Calculated properties

compound & symmetry & case & method & remark & DOS near E$_F$ (about ±0.4 eV) [states/eV per atom] \\
\hline
trigonal GeSSe & P3m1 & neutral selenium monovacancy (site 1 of 2), 24-site supercell & r2SCAN+rVV10 & - & 0.207 \\
Ta & Im-3m & Au substituting for Ta, 1 in 32 & rVV10 & - & 1.120 \\
cuprostibite (Cu$_2$Sb) & - & tin-for-antimony substitution, doped with 25% tin & GGA-PBEsol & - & 0.298 \\
YCBr & C2/m & - & vdW-DF-cx & - & 0.261 \\
rhombohedral Mg-Cu-Zn compound Mg$_2$Cu$_3$Zn & R$\bar{3}$m & - & GGA-PBE & - & 0.391 \\
trigonal HfSeTe & P3m1 & neutral hafnium monovacancy, 27-site supercell & r2SCAN+rVV10 & - & 0.209 \\
AlB2-type YB$_2$ & - & carbon-for-boron substitution, site fraction 1/16 & GGA-PBEsol & - & 0.317 \\
orthorhombic Si$_2$CGe & Pmm2 & phosphorus-for-silicon substitution (next to 4 Ge), doped with 12.5% phosphorus & optB88-vdW & - & 0.207 \\
cubic Ag-Ir compound AgIr$_3$ & Pm$\bar{3}$m & - & LDA & - & 1.424 \\
hexagonal NbWSe$_4$ (niobium tungsten selenide) & P$\bar{6}$m2 & molybdenum-for-tungsten substitution, site fraction 1/4 & r2SCAN+rVV10 & doubtful: the cells may differ in a second way, such as a distortion that only some of them made, so their differences needn't come from the stated change & 0.352 \\
monoclinic ordered W$_{0.5}$Mo$_{0.5}$Te$_2$ & P2$_1$/m & neutral hydrogen interstitial, 24-site supercell & rev-vdW-DF2 & - & 0.327 \\
orthorhombic ZrPtSi$_2$ (zirconium platinum silicide) & Pmn2$_1$ & neutral platinum monovacancy, 32-site supercell & GGA-PBE & - & 0.356 \\